DFT-PBEsol predicts that Cs2CaMgI2Br4 (I4/mmm) has an orientationally averaged electronic relative permittivity ε_r,∞ of 3.497, a direction-averaged n(0) of 1.870 and a refractive index difference n_e − n_o of 0.036. DFT-PBEsol predicts that HgBe3S2Se2 (Cmm2) has an orientationally averaged electronic relative permittivity ε_r,∞ of 7.041 and a direction-averaged n(0) of 2.653. DFT-PBEsol gives NbGaF6 (P312) ((0001) plane strained biaxially by +0.8%) an orientationally averaged electronic relative permittivity ε_r,∞ of 2.503, a direction-averaged n(0) of 1.582 and a refractive index difference n_e − n_o of 0.053. DFT-PBEsol gives MgCdZn2Te3Se (Cm) (remark: doubtful) an orientationally averaged electronic relative permittivity ε_r,∞ of 7.774 and a direction-averaged n(0) of 2.788. DFT (LDA) predicts that MgAl2GeN4 (I-42m) has an orientationally averaged electronic relative permittivity ε_r,∞ of 4.777, a direction-averaged n(0) of 2.186 and a refractive index difference n_e − n_o of 0.048. r2SCAN+D3(BJ) predicts that Ba3SeTe2 (Immm) has an orientationally averaged electronic relative permittivity ε_r,∞ of 5.153 and a direction-averaged n(0) of 2.270. DFT-PBEsol gives RbIO3 (rubidium iodate) (R3m) (lattice fixed to that of KIO3) an orientationally averaged electronic relative permittivity ε_r,∞ of 4.261, a direction-averaged n(0) of 2.064 and a refractive index difference n_e − n_o of -0.164. DFT (LDA) predicts that CaZrO3 (calcium zirconium trioxide) (R-3) has an orientationally averaged electronic relative permittivity ε_r,∞ of 4.141, a direction-averaged n(0) of 2.035 and a refractive index difference n_e − n_o of -0.141. Measurements on CaZrO3 (orthorhombic perovskite, Pnma) find a refractive index of 2.05 (at 589 nm, least principal value). DFT-PBEsol gives CuAgB2S2Se2 (C2) an orientationally averaged electronic relative permittivity ε_r,∞ of 9.260 and a direction-averaged n(0) of 3.043. DFT-PBEsol gives BaCu2TiS3Se (P1) (remark: doubtful) an orientationally averaged electronic relative permittivity ε_r,∞ of 8.626 and a direction-averaged n(0) of 2.937. DFT-r2SCAN gives TaPO5 (P4/nmm) an orientationally averaged electronic relative permittivity ε_r,∞ of 3.714, a direction-averaged n(0) of 1.927 and a refractive index difference n_e − n_o of 0.053. DFT-PBEsol predicts that MgHgTe2 (I-42d) (remark: doubtful) has an orientationally averaged electronic relative permittivity ε_r,∞ of 8.952 and a direction-averaged n(0) of 2.992. DFT-PBEsol predicts that MgCdO2 (R3m) (remark: doubtful) has an orientationally averaged electronic relative permittivity ε_r,∞ of 4.916, a lattice thermal conductivity (κ_xx + κ_yy + κ_zz)/3 at 300 K of 22.17 W/(m K), a κ_ph(300 K) perpendicular to the c axis of 26.34 W/(m K), a mean phonon thermal conductivity κ_ph at 300 K, excluding phonon-isotope scattering of 23.56 W/(m K) and a direction-averaged n(0) of 2.217. DFT-PBEsol predicts that GaAl6Sb7 (I-4m2) (remark: doubtful) has an orientationally averaged electronic relative permittivity ε_r,∞ of 12.61, a lattice thermal conductivity (κ_xx + κ_yy + κ_zz)/3 at 300 K of 29.04 W/(m K), a κ_ph(300 K) perpendicular to the c axis of 32.68 W/(m K), a mean phonon thermal conductivity κ_ph at 300 K, excluding phonon-isotope scattering of 29.50 W/(m K) and a direction-averaged n(0) of 3.552. DFT-PBEsol gives Be2SrAs2 (P-3m1) (remark: doubtful) an orientationally averaged electronic relative permittivity ε_r,∞ of 10.78 and a direction-averaged n(0) of 3.283. DFT-PBEsol gives Cs3AuC4N4 (R3c) an orientationally averaged electronic relative permittivity ε_r,∞ of 2.738, a direction-averaged n(0) of 1.655 and a refractive index difference n_e − n_o of 0.005. DFT-PBEsol gives SbAsN6 (R3) (+0.5% uniaxial strain along [11-20]) (remark: doubtful) an orientationally averaged electronic relative permittivity ε_r,∞ of 10.63 and a direction-averaged n(0) of 3.260. r2SCAN+D3(BJ) predicts that Sc2InGaN4 (Amm2) has an orientationally averaged electronic relative permittivity ε_r,∞ of 6.207 and a direction-averaged n(0) of 2.491. DFT-PBEsol gives CsKGaCl5 (Imm2) an orientationally averaged electronic relative permittivity ε_r,∞ of 2.675 and a direction-averaged n(0) of 1.635. AK13 predicts that Ag3SeF (R3) has an orientationally averaged electronic relative permittivity ε_r,∞ of 5.951 and a direction-averaged n(0) of 2.439. r2SCAN+D4 gives CsRbNa4Cu2S4 (Cmmm) an orientationally averaged electronic relative permittivity ε_r,∞ of 3.448 and a direction-averaged n(0) of 1.857. DFT-PBEsol gives BeMg2CdTe4 (Cm) an orientationally averaged electronic relative permittivity ε_r,∞ of 6.824 and a direction-averaged n(0) of 2.612. AM05 gives NaKTl2Br4 (Cmmm) an orientationally averaged electronic relative permittivity ε_r,∞ of 3.941 and a direction-averaged n(0) of 1.985. DFT-r2SCAN predicts that Ba2SnOS3 (Immm) (remark: doubtful) has an orientationally averaged electronic relative permittivity ε_r,∞ of 5.712 and a direction-averaged n(0) of 2.390.